- Ag2TaNbO6 (R3, rhombohedral), +1.6% biaxial strain in the (11-20) plane: r2SCAN (remark: doubtful) direction-averaged hole mass m_h (harmonic mean) 1.902 mₑ
- W2Mo2S5Se3, ultrathin sheet, +3.6% uniaxial strain in its plane, at right angles to a shortest lattice vector, other dimensions held: optB88-vdW direction-averaged hole mass m_h (harmonic mean) 1.948 mₑ, total energy per atom referenced to zero strain 14.95 meV per atom, uniaxial stress as force per unit width (positive for tension) 4.201 N/m
- Pb6SSe2Te3 (C2/m, monoclinic), +1.2% biaxial strain in the (001) plane: PBEsol (remark: doubtful) direction-averaged hole mass m_h (harmonic mean) 0.111 mₑ
- In2SeS (P-3m1, trigonal), +1% biaxial strain in the (0001) plane, other dimensions held: PBE+D3(BJ) direction-averaged hole mass m_h (harmonic mean) 0.160 mₑ, total energy per atom referenced to zero strain 1.032 meV per atom, mean in-plane stress σ_∥ (positive = tensile) 0.885 GPa